Simulation summary

Within HSE06 hybrid DFT, the indium titanium chloride InTi2Cl8 (C2/m, no. 12) is found to have a calculated bandgap energy of 0.3 eV.

Within HSE06 hybrid DFT, K4V(CN)6 (P21/c) is found to have a calculated bandgap energy of 2.9 eV.

Ho(CH3ON)2(HCO2)3 (C2, no. 5) was studied in HSE06 hybrid DFT (remark: 4f levels left out), where its calculated bandgap energy equals 6.4 eV.

C13H6O4S5 (Cm, no. 8) was studied in HSE06 hybrid DFT, where its calculated bandgap energy equals 2.8 eV.

BaPb2BrF5 (P4/nmm, no. 129) was studied in HSE06 hybrid DFT, where its calculated bandgap energy equals 4.3 eV.

the zirconium tantalum aluminum carbide Zr3TaAl2C2 (P3m1, no. 156) was studied in r2SCAN meta-GGA, where its calculated bandgap energy equals 0.0 eV.

Within r2SCAN meta-GGA, intermetallic Cu2Ag2Au3 (Cmmm, no. 65) is found to have a calculated bandgap energy of 0.0 eV.

Within r2SCAN meta-GGA, the rubidium sodium neptunium oxide RbNaNpO4 (I4mm, no. 107) is found to have a calculated bandgap energy of 1.6 eV.

Y6C2PS3 (C2/m, no. 12) was studied in r2SCAN meta-GGA, where its calculated bandgap energy equals 0.0 eV.

Within r2SCAN+rVV10, the lanthanum yttrium selenide LaY4Se6 (Cmcm, no. 63) is found to have a calculated bandgap energy of 0.0 eV.

Within r2SCAN+U, the strontium manganese iron oxide Sr6Mn3FeO14 (Amm2, no. 38) is found to have a calculated bandgap energy of 0.0 eV.

Within HSE06 hybrid DFT, C10H6Br4Cl2CuN2 (C2/c) is found to have a calculated bandgap energy of 2.9 eV.

lanthanum monosilicate (P21/c, no. 14) was studied in HSE06 hybrid DFT, where its calculated bandgap energy equals 6.1 eV. Measurements on La2SiO5 (P21/c) find an optical gap of 4.94 eV (undoped, indirect Tauc plot, diffuse reflectance).

Within HSE06 hybrid DFT, Ba9Nb2(N3)N9 (P-1, no. 2) is found to have a calculated bandgap energy of 2.2 eV.

Within HSE06 hybrid DFT, the bismuth iron tin oxide Bi2FeSnO6 (P21/c, no. 14) is found to have a calculated bandgap energy of 2.9 eV.

the calcium zinc silicide Ca2Zn5Si (Cmcm, no. 63) was studied in r2SCAN meta-GGA, where its calculated bandgap energy equals 0.0 eV.

Within r2SCAN meta-GGA, LiTiNiAl (F-43m) is found to have a calculated bandgap energy of 0.9 eV.

Within r2SCAN meta-GGA, the cesium potassium iridium oxide Cs3K2IrO6 (C2/m, no. 12) is found to have a calculated bandgap energy of 0.0 eV.

Within HSE06 hybrid DFT, the cesium rubidium copper antimonide Cs4RbCuSb2 (R-3m, no. 166) is found to have a calculated bandgap energy of 1.4 eV.

Within HSE06 hybrid DFT, BaSnTeO6 (P312, no. 149) is found to have a calculated bandgap energy of 4.6 eV.

the barium lanthanum phosphide BaLa2P (R-3m, no. 166) was studied in r2SCAN+rVV10, where its calculated bandgap energy equals 0.0 eV.

Within r2SCAN meta-GGA, intermetallic Hf2Ni4ZnGa (P-3m1, no. 164) is found to have a calculated bandgap energy of 0.0 eV.

Within r2SCAN+rVV10, Nb2OF8 (P2/c, no. 13) is found to have a calculated bandgap energy of 5.1 eV.

Within HSE06 hybrid DFT, the silver bismuth selenide Ag3BiSe4 (I-42m, no. 121) is found to have a calculated bandgap energy of 0.0 eV.